First-principles data

## FeCo4Al3 (P4/mmm)
DFT-r2SCAN results
transverse acoustic velocity v_T in polycrystalline form: 4.328 km/s
elastic Debye temperature θ_D: 634.2 K